Within rev-vdW-DF2//r²SCAN+rVV10, the reaction Si-H* + MoCl5 → Si-Cl* + MoHCl4 (ligand's swap with surface hydrogen) on H-saturated Si(100)-(2×1) dimer surface, one H per dimer atom (1.18 nm² cell) (remark: not checked against measurements) is found to have an adsorption energy before reaction (negative if bound) of -0.72 eV, a reaction energy (from the separated reactants to the separated products) of -0.14 eV, a reaction energy (from the separated reactants to the adsorbed products, before desorption) of -0.53 eV and a desorption energy of the gaseous product of 0.39 eV.